Calculated properties

HSE06 on r²SCAN geometries run on amorphous InGaO_x (In/Ga = 1/1), Ga atom (bonded to 4 O; to 5 O without the defect; 2.36 Å from the defect) at an O vacancy with one H 3.0 Å away (charge +1; as H on metal; the missing O was bonded to 2 In and 2 Ga; the metals nearest to the vacant site are In at 2.2 Å, Ga at 2.4 Å, Ga at 2.4 Å, In at 2.8 Å and Ga at 3.4 Å) (remark: such values missed their lab check; a learned potential made the glass) finished: quadrupole coupling C_Q of ⁷¹Ga = -18.5 MHz
LAK on r²SCAN geometries run on a-InGaZnO4 (cooling rate 3 K/ps), Ga atom (bonded to 4 O; 1.95 Å from the defect) at an O vacancy with one H 4.4 Å away (charge +1; as H on metal; the missing O was bonded to 2 Ga and 1 Zn; the metals nearest to the vacant site are Ga at 1.8 Å, Ga at 2.0 Å, Zn at 2.7 Å, Zn at 2.9 Å and Zn at 3.2 Å) (remark: such values missed their lab check; a learned potential made the glass) finished: quadrupole coupling C_Q of ⁷¹Ga = 17.6 MHz
HSE06 on r²SCAN geometries run on amorphous In-Ga-Zn oxide (In:Ga:Zn = 2:3:1), Ga atom (neighbours O at 1.88, 1.92 and 1.95 Å; H at 1.51 Å; nearest metal Ga at 3.05 Å; 1.51 Å from the defect) at an O vacancy holding one H (charge -1; as H on metal; the missing O was bonded to 2 In and 2 Ga; nearest metals In at 1.6 Å, In at 2.1 Å, Ga at 2.2 Å, Ga at 2.3 Å and Zn at 3.4 Å) (remark: such values missed their lab check; a learned potential made the glass; metals trap two of the electrons, and in HSE06 such forms are almost never as stable as charge +1; the sign means little, as η is near 1) finished: quadrupole coupling C_Q of ⁷¹Ga = -36.5 MHz, field-gradient asymmetry η = 0.93
HSE06 on r²SCAN geometries run on amorphous Ga2O3, Ga atom (bonded to 4 O; 3.53 Å from the defect) at interstitial H (charge -1; as H on metal; nearest metals Ga at 1.5 Å, Ga at 2.5 Å, Ga at 2.8 Å, Ga at 3.2 Å and Ga at 3.4 Å) (remark: such values missed their lab check; a learned potential made the glass; usually not the lowest form at this charge) finished: quadrupole coupling C_Q of ⁷¹Ga = -17.8 MHz
LAK on r²SCAN geometries run on amorphous GaZnO_x (Ga/Zn = 1/1), Ga atom (bonded to 4 O; 3.85 Å from the defect) at interstitial H (charge -1; as a hydroxyl; nearest metals Zn at 2.5 Å, Zn at 2.6 Å, Zn at 3.0 Å, Ga at 3.0 Å and Zn at 3.2 Å) (remark: such values missed their lab check; a learned potential made the glass; metals trap two of the electrons) finished: quadrupole coupling C_Q of ⁷¹Ga = 6.4 MHz
r²SCAN run on amorphous InGaZnO_x (In/Ga/Zn molar ratio 1/4/1), Ga atom (neighbours O at 1.81, 1.81 and 1.84 Å; H at 1.57 Å; nearest metal Ga at 3.01 Å; 1.57 Å from the defect) at interstitial H (charge -1; as H on metal; nearest metals Ga at 1.6 Å, Ga at 1.8 Å, Zn at 2.8 Å, Ga at 3.1 Å and In at 3.2 Å) (remark: such values missed their lab check; a learned potential made the glass; usually not the lowest form at this charge; the sign means little, as η is near 1) finished: quadrupole coupling C_Q of ⁷¹Ga = 5.6 MHz, field-gradient asymmetry η = 1
HSE06 on r²SCAN geometries run on amorphous InGaO_x (In/Ga = 1/2), Ga atom (bonded to 5 O; 2.86 Å from the defect) at an O vacancy holding one H (charge +1; as H on metal; the missing O was bonded to 3 Ga; nearest metals Ga at 1.9 Å, Ga at 1.9 Å, Ga at 2.6 Å, In at 3.2 Å and Ga at 3.3 Å) (remark: such values missed their lab check; a learned potential made the glass) finished: quadrupole coupling C_Q of ⁷¹Ga = 16.4 MHz
r²SCAN run on amorphous In-Ga-Zn oxide (In:Ga:Zn = 1:2:1), Ga atom (bonded to 4 O; 3.83 Å from the defect) at an O vacancy holding two H (charge +2; as one H on metal and a hydroxyl; the missing O was bonded to 2 In, 1 Ga and 1 Zn; nearest metals Zn at 2.0 Å, In at 2.2 Å, In at 2.3 Å, Ga at 2.5 Å and In at 3.4 Å) (remark: such values missed their lab check; a learned potential made the glass) finished: quadrupole coupling C_Q of ⁷¹Ga = 14.6 MHz, field-gradient asymmetry η = 0.58
HSE06 on r²SCAN geometries run on amorphous InGaO_x (In/Ga = 1/5), Ga atom (bonded to 6 O; to 5 O without the defect; 2.67 Å from the defect) at interstitial H (charge -1; as a hydroxyl; nearest metals Ga at 2.3 Å, Ga at 2.7 Å, Ga at 2.7 Å, Ga at 2.7 Å and In at 2.8 Å) (remark: such values missed their lab check; a learned potential made the glass; metals trap two of the electrons, and in HSE06 such forms are almost never as stable as charge +1; includes a lasting rearrangement of the glass) finished: quadrupole coupling C_Q of ⁷¹Ga = 25.3 MHz
HSE06 on r²SCAN geometries run on amorphous GaZnO_x (Ga/Zn = 2/1), Ga atom (bonded to 4 O; 3.91 Å from the defect) at interstitial H (charge -1; as a hydroxyl; nearest metals Ga at 2.5 Å, Ga at 2.7 Å, Ga at 3.1 Å, Ga at 3.3 Å and Ga at 3.3 Å) (remark: such values missed their lab check; a learned potential made the glass; metals trap two of the electrons; includes a lasting rearrangement of the glass) finished: quadrupole coupling C_Q of ⁷¹Ga = -14.1 MHz
LAK on r²SCAN geometries run on amorphous GaZnO_x (Ga/Zn = 5/1), Ga atom (bonded to 5 O at 1.89 to 2.00 Å), defect-free, quenched sample 6 (remark: such values missed their lab check; a learned potential made the glass) finished: quadrupole coupling C_Q of ⁷¹Ga = 12.2 MHz
r²SCAN with semicore states run on amorphous InGaO_x (In/Ga = 2/1), Ga atom (bonded to 5 O at 1.92 to 1.98 Å), defect-free, quenched sample 8 (remark: such values missed their lab check; a learned potential made the glass) finished: quadrupole coupling C_Q of ⁷¹Ga = 22.3 MHz
r²SCAN run on amorphous GaZnO_x (Ga/Zn = 1/2), Ga atom (bonded to 4 O; 3.44 Å from the defect) at an O vacancy (charge 0; the missing O was bonded to 2 Ga and 1 Zn; nearest metals Zn at 1.5 Å, Ga at 1.9 Å, Ga at 2.4 Å, Zn at 3.2 Å and Zn at 3.4 Å) (remark: such values missed their lab check; a learned potential made the glass; the sign means little, as η is near 1) finished: quadrupole coupling C_Q of ⁷¹Ga = 7.9 MHz, field-gradient asymmetry η = 0.99
LAK on r²SCAN geometries run on amorphous InGaZnO_x (In/Ga/Zn molar ratio 2/1/3), Ga atom (bonded to 4 O; 3.62 Å from the defect) at an O vacancy holding one H (charge +1; as H on metal; the missing O was bonded to 1 In, 1 Ga and 2 Zn; nearest metals Zn at 1.8 Å, Zn at 1.9 Å, In at 2.2 Å, Ga at 2.3 Å and Zn at 3.4 Å) (remark: such values missed their lab check; a learned potential made the glass) finished: quadrupole coupling C_Q of ⁷¹Ga = 14.9 MHz
r²SCAN with semicore states run on amorphous InGaZnO_x (In/Ga/Zn molar ratio 3/1/1), Ga atom (bonded to 5 O at 1.85 to 2.01 Å), defect-free, quenched sample 8 (remark: such values missed their lab check; a learned potential made the glass; the sign means little, as η is near 1) finished: quadrupole coupling C_Q of ⁷¹Ga = 24.1 MHz
HSE06 on r²SCAN geometries run on amorphous InGaZnO_x (In/Ga/Zn molar ratio 2/1/2), Ga atom (bonded to 4 O; 2.98 Å from the defect) at two interstitial H from a split H2 (charge 0; as one H on metal and a hydroxyl; the metals nearest to either H are In at 1.9 Å, Zn at 2.4 Å, Zn at 2.4 Å, Zn at 2.5 Å and Zn at 2.5 Å) (remark: such values missed their lab check; a learned potential made the glass) finished: quadrupole coupling C_Q of ⁷¹Ga = 21.8 MHz